Mg₃₀CrTiO₃₂ (P4/mmm) by r2SCAN+U => zz component of the Cr electric-field-gradient tensor in its principal axis system -10.0 ×10²¹ V/m², (Vxx − Vyy)/Vzz at the Cr site 0.00, Cr quadrupolar coupling constant CQ (absolute value) 36.3 MHz, max. NQR freq. (Cr) 18.2 MHz, zz component of the Ti electric-field-gradient tensor in its principal axis system 5.80 ×10²¹ V/m², (Vxx − Vyy)/Vzz at the Ti site 0.07
Ra₂CmMoO₆ (I4/mmm) by r2SCAN+U => zz component of the Ra electric-field-gradient tensor in its principal axis system -8.41 ×10²¹ V/m², (Vxx − Vyy)/Vzz at the Ra site 0.00, zz component of the Mo electric-field-gradient tensor in its principal axis system 6.00 ×10²¹ V/m², (Vxx − Vyy)/Vzz at the Mo site 0.00, Mo quadrupolar coupling constant CQ (absolute value) 3.19 MHz, max. NQR freq. (Mo) 0.957 MHz
ZnGa₂AlAs₄ (I-42m) by r2SCAN => zz component of the Zn electric-field-gradient tensor in its principal axis system -0.33 ×10²¹ V/m², (Vxx − Vyy)/Vzz at the Zn site 0.00, Zn quadrupolar coupling constant CQ (absolute value) 0.966 MHz, max. NQR freq. (Zn) 0.290 MHz, zz component of the Ga electric-field-gradient tensor in its principal axis system 0.27 ×10²¹ V/m², (Vxx − Vyy)/Vzz at the Ga site 0.00
AgSbF₆ (P4₂/mcm) by r2SCAN => zz component of the Ag electric-field-gradient tensor in its principal axis system 0.84 ×10²¹ V/m², (Vxx − Vyy)/Vzz at the Ag site 0.00, zz component of the Sb electric-field-gradient tensor in its principal axis system 1.58 ×10²¹ V/m², (Vxx − Vyy)/Vzz at the Sb site 0.45, Sb quadrupolar coupling constant CQ (absolute value) 20.7 MHz, max. NQR freq. (Sb) 6.00 MHz
Y₃Bi₂Te (Immm) by r2SCAN+rVV10 => zz component of the Bi electric-field-gradient tensor in its principal axis system -2.13 ×10²¹ V/m², (Vxx − Vyy)/Vzz at the Bi site 0.83, Bi quadrupolar coupling constant CQ (absolute value) 21.7 MHz, max. NQR freq. (Bi) 3.41 MHz, zz component of the Te electric-field-gradient tensor in its principal axis system 1.96 ×10²¹ V/m², (Vxx − Vyy)/Vzz at the Te site 0.43
MgSb₃ (Pmm2) by r2SCAN+rVV10 => zz component of the Mg electric-field-gradient tensor in its principal axis system 0.78 ×10²¹ V/m², (Vxx − Vyy)/Vzz at the Mg site 0.54, Mg quadrupolar coupling constant CQ (absolute value) 3.74 MHz, max. NQR freq. (Mg) 1.07 MHz
pyrite-type GeN₂ (Pa-3) by r2SCAN => zz component of the Ge electric-field-gradient tensor in its principal axis system 0.084 ×10²¹ V/m², (Vxx − Vyy)/Vzz at the Ge site 0.00, Ge quadrupolar coupling constant CQ (absolute value) 0.399 MHz, max. NQR freq. (Ge) 0.066 MHz, zz component of the N electric-field-gradient tensor in its principal axis system 8.42 ×10²¹ V/m², (Vxx − Vyy)/Vzz at the N site 0.00
C14H12CuN8S2 (C2/c) by r2SCAN+rVV10 => zz component of the Cu electric-field-gradient tensor in its principal axis system -11.5 ×10²¹ V/m², (Vxx − Vyy)/Vzz at the Cu site 0.16, Cu quadrupolar coupling constant CQ (absolute value) 61.2 MHz, max. NQR freq. (Cu) 30.7 MHz, zz component of the S electric-field-gradient tensor in its principal axis system 20.8 ×10²¹ V/m², (Vxx − Vyy)/Vzz at the S site 0.09